When rhombohedral AlBi2FeO6 (R3, No. 146) is calculated with MACE-MPA-0 (machine-learned potential) (remark: not the ground state; without LO-TO splitting), the highest zone-center phonon is 616 cm⁻¹.